{"formula": "SrCa2LaRu", "sg": "P4/mmm", "xc": "MS-B86bl", "formation energy [eV atom⁻¹]": 0.0}
{"formula": "Ti3NbGa2N2", "sg": "P3m1", "xc": "r²SCAN+SOC", "formation energy [eV atom⁻¹]": -1.2}
{"formula": "In4Ga2AsP3Sb2", "sg": "P1", "xc": "r²SCAN", "formation energy [eV atom⁻¹]": -0.3}
{"formula": "K2MgSnTe4", "sg": "I-42m", "xc": "WC", "formation energy [eV atom⁻¹]": -0.7}
{"formula": "NaLuPoTe", "sg": "R3m", "case": "1 + 1 superlattice", "xc": "r²SCAN", "formation energy [eV atom⁻¹]": -1.4}
{"formula": "La3O4I", "sg": "P4/mmm", "xc": "r²SCAN+D3(BJ)-ATM", "formation energy [eV atom⁻¹]": -3.5}
{"formula": "K3PS3", "sg": "R3m", "xc": "r²SCAN", "formation energy [eV atom⁻¹]": -1.1}
{"formula": "Y4RuAg3", "sg": "P4/mmm", "xc": "PET-OMat-S (machine-learned potential)", "formation energy [eV atom⁻¹]": -0.4}
{"formula": "Ca4TaNbP6", "sg": "C2", "xc": "r²SCAN", "formation energy [eV atom⁻¹]": -1.0}
{"formula": "LaRu2P2", "sg": "I4/mmm", "xc": "BEEF-vdW", "formation energy [eV atom⁻¹]": -1.0}
{"formula": "Li7Zn", "sg": "Fm-3m", "xc": "PBEsol", "formation energy [eV atom⁻¹]": 0.0}
{"formula": "Cu2Sn2AsBiSb2", "sg": "C2", "xc": "LDA", "remark": "doubtful: it relaxed to a cell whose proportions differ from the given one's by over 8%", "formation energy [eV atom⁻¹]": 0.1}
{"formula": "YZn3Al4", "sg": "P4/mmm", "xc": "r²SCAN+SOC", "formation energy [eV atom⁻¹]": -0.3}
{"formula": "CsZnCdBO3Cl2", "sg": "R3", "xc": "MACE-MPA-0+D3(BJ) (machine-learned potential)", "formation energy [eV atom⁻¹]": -1.9}
{"formula": "stannous selenide", "sg": "P3m1", "xc": "HSE06", "remark": "doubtful: it includes the strain energy of another functional's geometry", "formation energy [eV atom⁻¹]": -0.4, "experimental value": "SnSe (Pnma): formation enthalpy = -88.7 kJ/mol, or -0.46 eV/atom (298.15 K)"}
{"formula": "Li3AgI4", "sg": "I-42m", "xc": "r²SCAN", "formation energy [eV atom⁻¹]": -1.2}
{"formula": "BGaAlP3", "sg": "P3m1", "xc": "PBEsol", "formation energy [eV atom⁻¹]": -0.2}
{"formula": "ZnBe4Se2Te3", "sg": "I-4m2", "xc": "r²SCAN", "formation energy [eV atom⁻¹]": -0.6}
{"formula": "ZrMoSn2S8", "sg": "C2/m", "xc": "HSE06", "formation energy [eV atom⁻¹]": -0.7}
{"formula": "CoFePt2", "sg": "I-4m2", "xc": "HSE06", "remark": "not the ground state", "formation energy [eV atom⁻¹]": -0.4}
{"formula": "La2TeSeS", "sg": "P2/m", "xc": "HSE06+D3(BJ)", "formation energy [eV atom⁻¹]": -2.0}
{"formula": "InSnBi", "sg": "F-43m", "xc": "MS2", "formation energy [eV atom⁻¹]": 0.1}
{"formula": "YZrO2", "sg": "P4/mmm", "xc": "LDA", "formation energy [eV atom⁻¹]": -3.0}
{"formula": "AgCuZnTiSe4", "sg": "I-4", "xc": "PET-OMat-S (machine-learned potential)", "formation energy [eV atom⁻¹]": -0.6}